We ran r2SCAN+rVV10 on a (110)-oriented Cd4Te3S surface (space group Pmn21) (Te termination above Cd and Te) and found that its average surface stress (f_xx + f_yy)/2 (positive in tension) is 0.4 N/m. When a (100)-oriented Hg2Ge2AsP3 surface (space group C2) (a half layer of P termination above HgGe) is calculated with r2SCAN meta-GGA, the average surface stress (f_xx + f_yy)/2 (positive in tension) is 1.1 N/m. We ran r2SCAN+rVV10 on a (111)-oriented cesium tetrachloroaurate surface (space group C2/c) (Cl termination above Cl, Cl, Cl and Cs) and found that its average surface stress (f_xx + f_yy)/2 (positive in tension) is 0.2 N/m. We ran r2SCAN+rVV10 on the (310) surface of Sc5Te4 (space group I4/m) (ending in Te over Sc, Te and Sc) and found that its average surface stress (f_xx + f_yy)/2 (positive in tension) is 0.2 N/m. When a (102)-oriented MnCoGa2 surface (space group P4/mmm) (Ga termination above MnCo) is calculated with r2SCAN meta-GGA, the average surface stress (f_xx + f_yy)/2 (positive in tension) is 1.9 N/m. We ran r2SCAN meta-GGA on a (10-2)-oriented thulium pentaphosphide surface (space group P21/m) (a half layer of P termination above TmP2) (remark: 4f levels left out) and found that its average surface stress (f_xx + f_yy)/2 (positive in tension) is 0.3 N/m. We ran r2SCAN meta-GGA on a (100)-oriented Cr2P5O16 surface (space group P2/c) (a half layer of O termination above a half layer of O and O) and found that its average surface stress (f_xx + f_yy)/2 (positive in tension) is -0.1 N/m. When a (100)-oriented Mg3MnO2(BO3)2 surface (space group C2/m) (O termination above Mg, O and B) is calculated with r2SCAN+U, the average surface stress (f_xx + f_yy)/2 (positive in tension) is 2.0 N/m. When a (110)-oriented Ag3BiCd2O6 surface (space group C2/m) (a half layer of Ag termination above O) is calculated with r2SCAN meta-GGA, the average surface stress (f_xx + f_yy)/2 (positive in tension) is 0.5 N/m. We ran r2SCAN meta-GGA on the (100) surface of B19 MoRh (space group Pmma) (ending in MoRh over MoRh) and found that its average surface stress (f_xx + f_yy)/2 (positive in tension) is 1.7 N/m. When a (101)-oriented AuSn3Se2 surface (space group I4/mmm) (a half layer of Sn termination above Se, Sn and Au) is calculated with r2SCAN+rVV10, the average surface stress (f_xx + f_yy)/2 (positive in tension) is 0.3 N/m. We ran r2SCAN meta-GGA on a (110)-oriented BiIrS surface (space group P213) (S termination above Ir) and found that its average surface stress (f_xx + f_yy)/2 (positive in tension) is 0.6 N/m. When the (001) surface of Mn3Ge5 (space group P-4n2) (ending in half a plane of MnGe2 over Mn) is calculated with r2SCAN meta-GGA, the average surface stress (f_xx + f_yy)/2 (positive in tension) is 0.5 N/m. When a (10-10)-oriented hexagonal zirconium ruthenium phosphide surface (Zr termination above P) is calculated with r2SCAN meta-GGA, the average surface stress (f_xx + f_yy)/2 (positive in tension) is 3.2 N/m. We ran r2SCAN meta-GGA on a (01-1)-oriented K3NS2O6·H2O surface (space group P-1) (O termination above 2 O) and found that its average surface stress (f_xx + f_yy)/2 (positive in tension) is 0.3 N/m. We ran r2SCAN meta-GGA on the (110) surface of Ce5Tl3 (space group I4/mcm) (ending in half a plane of Ce2Tl2 over 2 Ce) and found that its average surface stress (f_xx + f_yy)/2 (positive in tension) is 0.7 N/m.